Computed values

We ran optB88-vdW on a W dopant on a Ti site (W_Ti) in L12 TiPd3 (1 out of 8) and found that its average DOS within approximately ±0.4 eV of the Fermi level is 1.065 states/eV per atom.
When a Pb dopant on an In site (Pb_In) in rhombohedral AgInSe2 (silver indium diselenide) (R-3m, rhombohedral) (1 out of 7) is calculated with GGA-PBEsol, the average DOS within approximately ±0.4 eV of the Fermi level is 0.347 states/eV per atom.
We ran GGA-PBEsol on a neutral Si-on-Ge antisite (site 1 of 2) in PdCo7Si2Ge2 (Pm) (24-atom cell) and found that its average DOS within approximately ±0.4 eV of the Fermi level is 0.965 states/eV per atom, its spin polarization near E_F is -15.70 %, its net μ_spin per cell is 5.151 μ_B and its maximum site-projected spin moment is 0.576 μ_B.
When Ti2CSi MAX phase is calculated with r²SCAN, the average DOS within approximately ±0.4 eV of the Fermi level is 0.366 states/eV per atom.